crystal, symmetry, system, method, remark, result
"loss of one H atom from adsorbed AlH₂F to the Ru(0001) surface, leaving AlHF* and H*", -, -, harmonic transition-state theory on rev-vdW-DF2, this method missed its lab check on barriers, "log10 kb (s⁻¹ per site, unit coverages) at 300 °C 12.4; log10 of the reaction probability per gas-surface collision at 300 °C 0.0"
3C-SiC, F-43m, "Nb on C's site, charge +3, Nb relaxed off the site, like an interstitial beside a vacancy, no free-carrier scattering, 1e20 defects/cm³", PBEsol (partly with r²SCAN force constants) + T-matrix and Boltzmann transport, the same calculation in r2SCAN missed its lab check on dopants that give free carriers; the defect's scattering is probably a little low; may not be converged in the phonon mesh, lattice thermal conductivity at 300 K with defect scattering from force-constant changes only 176 W/mK
gas-phase reaction SiBr3N(CH3)2 → CH3NCH2 + SiHBr3, -, -, transition-state theory on CCSD(T)//PBE0-D3(BJ) with Lindemann falloff, the same calculation in ωB97M-V missed its lab check on main-group rates, log10 of the rate coefficient in s⁻¹ at 300 °C with N₂ as bath gas at 100 Pa -15.5
"IrO₂/o-Hf₀.₅Zr₀.₅O₂/IrO₂ stack in short circuit ((001)-oriented Pca2_1 film, O-terminated (100) electrodes)", -, "8 cation planes thick, ordered alloy, rutile IrO2 strained to fit the film, abrupt single-domain model, polarization counted from cubic fluorite, polarized from bottom to top, with one O moved from the film's outermost layer into the electrode at the top interface, one per 79 Å², neutral cell, planes counted from the interface that the polarization points away from", r²SCAN+rVV10, not checked against measurements; an electrode reconstructed; the film became distorted at an interface, out-of-plane component of the cation–anion relative polar displacement for cation layer 2 0.09 Å; out-of-plane component of the cation–anion relative polar displacement for cation layer 3 0.18 Å; out-of-plane component of the cation–anion relative polar displacement for cation layer 4 0.18 Å; out-of-plane component of the cation–anion relative polar displacement for cation layer 5 0.19 Å; out-of-plane component of the cation–anion relative polar displacement for cation layer 6 0.18 Å; out-of-plane component of the cation–anion relative polar displacement for cation layer 7 0.18 Å
pristine W(110), -, "reaction [C2H3O2]* + Hf(MeCp)2Me(OMe) → Me* + [C2H3O2]Hf(MeCp)2(OMe)* (Hf(MeCp)2Me(OMe) = methoxo(methyl)bis(methylcyclopentadienyl)hafnium) at a full inhibitor layer of acetic acid (bound by AcOH → C2H3O2* + ½ H2; 7.4 per nm²), less one molecule per cell,, A = 1.48 nm², P = 10 Pa", transition-state theory on optB88-vdW//r²SCAN+rVV10, "not checked against measurements; from a constrained structure, not a true saddle; with estimated vibrations", log10[k(250 °C)/s⁻¹] for the adsorbed precursor state reacting -36.6
isolated neutral P–Fe atom pair, -, "spin-polarized (unrestricted), lowest state found", scalar-relativistic ωB97M-V, unlike r2SCAN's, net number of unpaired spins at a separation of 0.5 Å 1; net number of unpaired spins at a separation of 1.8 Å 3; net number of unpaired spins at a separation of 2 Å 1
amorphous Si₃N₄ surface with 4.3 NH₂ nm⁻² and 4.3 NH nm⁻², -, "reaction NH2* + benzaldehyde → N=C7H6* + H2O, cell footprint 1.16 nm²", ωB97M-V//r²SCAN+rVV10, not checked against measurements; its edge-sharing tetrahedra may be unusually reactive; one patch of a glass that a learned potential made; the slab has a lower form, ΔE_rxn (separated reactants → adsorbed products) -0.77 eV; E(separated products) − E(separated reactants) -0.18 eV; E_des of the gaseous product 0.59 eV
clean molybdenum (110) surface, -, "ordered monolayer of the carboxylic acid C9H18O2 (R-COOH → RCOO* + ½ H2, R = octyl), packing density 3.58 molecules/nm², 1 per supercell", optB88-vdW on rev-vdW-DF2 geometries, not checked against measurements; noisy by about 0.05 eV, work function of the surface without the monolayer 4.85 eV
pristine Cu(110) surface, -, "etch step Cl2(g) → 2 Cl (each on 2 Cu) (Cl2 breaking its Cl-Cl bond), simulation cell with a 1.08 nm² cross-section parallel to the surface", r²SCAN+rVV10, not checked against measurements, ΔE from the separated reactants to the product -5.13 eV
peroxide center from intrinsic hole trapping (q = +2) in InGaZnO₄ quenched to the amorphous state at 270 K/ps, -, "localized within a few Å of an O site at the valence band maximum, originally coordinated by Ga, Zn and In at 1.86, 1.93 and 2.09 Å, respectively", HISS, "a learned potential made the glass; not checked against measurements, and a related check on crystals missed; one site in one model", transition level (+2/0) below Ec 2.29 eV; transition level (+2/0) above Ev 1.27 eV
monoclinic HfO2, P21/c, "P on Hf's site, charge 0, spin 1/2, about C1 symmetry, nucleus: O with 1 P at 1.59 Å and 2 Hf at 2.19 to 2.22 Å, 1.59 Å from the atom with the most spin", DFT-HSE06, this charge is never the stable one, principal component of A(¹⁷O) with the smallest absolute value -8.27 MHz; intermediate-magnitude principal value of the ¹⁷O hyperfine tensor -8.86 MHz; largest-magnitude principal value of the ¹⁷O hyperfine tensor -50.8 MHz; core spin-polarisation contribution to A_iso(¹⁷O) 11.0 MHz
Si(100) (2×1) reconstructed surface with every dimer atom capped by one H, -, "reaction [C4H9O3P]H* + Hf(NMe2)4 → [C4H9O3P]Hf(NMe2)3* + HNMe2 (Hf(NMe2)4 = tetrakis(dimethylamido)hafnium) at a full inhibitor layer of butylphosphonic acid (bound by BuPO3H2 + H* → PC4H10O3* + H2; 5.1 per nm²), cell footprint 1.18 nm²", rev-vdW-DF2//r²SCAN+rVV10, "not checked against measurements; from a constrained structure, not a true saddle", apparent barrier (transition state vs. separated reactants) 3.91 eV; Ea from the adsorbed state 4.53 eV
"GaN(0001), with H on three in four of the top Ga atoms", -, -, HSE06 ΔSCF on r²SCAN+rVV10 geometries, "its lab check passed, but had no case like this; the slab has an unscreened polarization field; its calibration, in a metal, may not carry over", BE(Ga 2p3/2) relative to E_vac for interior atoms ~4 Å beneath the surface (single-line experimental calibration) 1122.87 eV
antiparallel bilayer of WSi2N4 on MoSi2N4 in AbBcBbA BaAcAaB stacking, -, "stacking order: bottom → top, anions: uppercase, in-plane lattices: strained to match", HSE06-D3(BJ) on r²SCAN+rVV10 geometries, not checked against measurements, electrostatic potential of the top vacuum region relative to the bottom one -0.2 mV
amorphous In-Zn mixed oxide with a molar In-to-Zn ratio of 1:1, -, "Zn atom (bonded to 4 O; 3.43 Å from the defect) at interstitial H (charge -1; as a hydroxyl; nearest metals Zn at 2.4 Å, Zn at 2.4 Å, Zn at 2.5 Å, In at 2.7 Å and In at 3.0 Å)", DFT-r2SCAN, "such values missed their lab check; a learned potential made the glass; it may ionize in a larger cell; metals trap two of the electrons, and in HSE06 such forms are almost never as stable as charge +1", C_Q(⁶⁷Zn) 31.3 MHz; quadrupole asymmetry parameter η 0.82
"hydroxylated ZrO₂(1̄11) in the monoclinic phase, with 4.5 bridging OH/nm²", -, "bis(tert-butylimido)bis(dimethylamido)molybdenum adsorbed, cell footprint 1.33 nm²", transition-state theory on rev-vdW-DF2//r²SCAN+rVV10, not checked against measurements; includes a rearrangement of the surface, Arrhenius parameter Ea of molecular desorption at 250 °C 1.53 eV; log10 of the molecular desorption rate constant in s⁻¹ at 150 °C 6.3; log10 of the molecular desorption rate constant in s⁻¹ at 250 °C 9.8; log10 of the molecular desorption rate constant in s⁻¹ at 350 °C 12.1
Hf(OEt)4 adsorbed on bare Co(0001), -, 0.68 intact molecules per nm², r²SCAN+rVV10, "this method missed its lab check; counts from the monomer, though the vapour can be largely dimers", ΔE_ads (negative means binding) -2.54 eV
titanium (Ti), P6₃/mmc, "vacancy-mediated migration of Si, substituting for Ti, as a complex with a vacant Ti site", RPBE on r²SCAN geometries, not checked against measurements, "barrier to migration parallel to the (001) plane 1.04 eV; upper bound on the barrier to 3D long-range migration, Em 1.33 eV; maximum saddle-point energy of the dopant-moving jumps, with the lowest dopant–vacancy pair as zero 1.04 eV; vacancy–solute binding energy, positive for attraction 0.06 eV"
alpha-quartz SiO2, P3221, "F on O's site next to Mg on Si's site, charge 0, spin 1/2, about C1 symmetry, nucleus: O with 2 Si at 1.60 to 1.63 Å, 2.54 Å from the atom with the most spin", r²SCAN on HSE06 geometries, "HSE06, which gave the structure, may spread the hole too far", electric quadrupole interaction constant eQV_zz/h of O-17 -4.88 MHz; ∫(ρ↑ − ρ↓) dV over the atom's Voronoi cell 0.052 electrons
Sc_i in amorphous SiO₂, -, "charge q = +1, average of all cells", DD-PBE0 on r²SCAN geometries, the same calculation in r2SCAN missed its lab check; a learned potential made the glass; an electronic state is unsure; a lower path may be missing, diffusion barrier for 10 Å of travel starting at the global-minimum site 3.40 eV
amorphous Ga-Zn mixed oxide with a molar Ga-to-Zn ratio of 1:1, -, "O atom (neighbours Ga at 1.83 Å (which has 3 O), Ga at 1.90 Å (4 O), Zn at 2.14 Å (5 O); 2.95 Å from the defect) at an O vacancy (charge +1; the missing O was bonded to 2 Ga and 1 Zn; nearest metals Ga at 1.9 Å, Zn at 1.9 Å, Ga at 2.5 Å, Zn at 3.0 Å and Ga at 3.4 Å)", HSE06 on r²SCAN geometries, a learned potential made the glass; this form is never the stable one in HSE06, Ns↑ − Ns↓ in the atom's PAW sphere 0.005 electrons; np↑ − np↓ within the atomic PAW sphere 0.066 electrons
an isolated pair of neutral B and In atoms, -, lowest electronic state found, scalar-relativistic r²SCAN, -, energy of the highest occupied orbital at an internuclear distance of 1.5 Å -5.80 eV; energy of the highest occupied orbital at an internuclear distance of 1.6 Å -5.77 eV; energy of the highest occupied orbital at an internuclear distance of 1.8 Å -5.38 eV; energy of the highest occupied orbital at an internuclear distance of 2 Å -5.05 eV
"In-Ga-Zn oxide (amorphous, 2:1:3 metal atomic ratio)", -, "O atom (bonded to 1 In, 1 Ga and 1 Zn; 2.91 Å from the defect) at interstitial H (charge -1; as H on metal; nearest metals Zn at 1.7 Å, In at 2.0 Å, Zn at 3.0 Å, In at 3.0 Å and Zn at 3.5 Å)", LAK on r²SCAN geometries, such values missed their lab check; a learned potential made the glass; usually not the lowest form at this charge, C_Q(¹⁷O) 4.37 MHz
amorphous In-Ga-Zn oxide (In:Ga:Zn = 1:3:6), -, "O atom (bonded to 1 In, 1 Ga and 1 Zn; 3.97 Å from the defect) at interstitial H (charge -1; as a hydroxyl; nearest metals Zn at 2.5 Å, Zn at 2.6 Å, In at 2.7 Å, Ga at 3.0 Å and Zn at 3.0 Å)", DFT-r2SCAN, "such values missed their lab check; a learned potential made the glass; it may ionize in a larger cell; metals trap two of the electrons, and in HSE06 such forms are almost never as stable as charge +1; includes a lasting rearrangement of the glass", C_Q(¹⁷O) 5.42 MHz; quadrupole asymmetry parameter η 0.69